Compound & System & Method & Remark & ¹⁷O quadrupole coupling C_Q (eQV_zz/h) [MHz] \\
\hline
InGaZnO4 in the amorphous phase & O atom (bonded to 3 In and 1 Zn; 2.76 Å from the defect) at interstitial H (charge -1; as H on metal; nearest metals Zn at 1.7 Å, In at 1.9 Å, Zn at 2.7 Å, In at 2.9 Å and Ga at 3.3 Å) & LAK on r2SCAN geometries & such values missed their lab check; a learned potential made the glass; usually not the lowest form at this charge; includes a lasting rearrangement of the glass & 2.35 \\